orthorhombic AlSeCl (Pnma) (gap: HSE06) was studied in the Bethe-Salpeter equation (on r2SCAN's bands, from HSE06's gap), where its photon energy of the first bright exciton (counted from HSE06's gap) equals 4.47 eV. cubic antiperovskite Na3OCl (gap: HSE06) was studied in the Bethe-Salpeter equation (on r2SCAN's bands, from HSE06's gap), where its photon energy of the first bright exciton (counted from HSE06's gap) equals 2.87 eV. Within the Bethe-Salpeter equation (on r2SCAN's bands, from HSE06's gap), monoclinic TiO5Se (P21/c) (gap: HSE06) is found to have a photon energy of the first bright exciton (counted from HSE06's gap) of 4.19 eV. rhombohedral potassium iodate (R-3) (gap: HSE06) was studied in the Bethe-Salpeter equation (on r2SCAN's bands, from HSE06's gap), where its photon energy of the first bright exciton (counted from HSE06's gap) equals 3.90 eV. cubic LuBa2SbO6 (Fm-3m) (gap: HSE06) was studied in the Bethe-Salpeter equation (on r2SCAN's bands, from HSE06's gap), where its photon energy of the first bright exciton (counted from HSE06's gap) equals 5.29 eV. orthorhombic GeBrF (P212121) (gap: HSE06) was studied in the Bethe-Salpeter equation (on r2SCAN's bands, from HSE06's gap), where its photon energy of the first bright exciton (counted from HSE06's gap) equals 3.87 eV. triclinic Br3Cl2F3 (P1) (gap: HSE06) was studied in the Bethe-Salpeter equation (on r2SCAN's bands, from HSE06's gap), where its photon energy of the first bright exciton (counted from HSE06's gap) equals 1.72 eV. Within the Bethe-Salpeter equation (on r2SCAN's bands, from HSE06's gap), rhombohedral barium iodide (R3m) (gap: HSE06) is found to have a photon energy of the first bright exciton (counted from HSE06's gap) of 3.54 eV.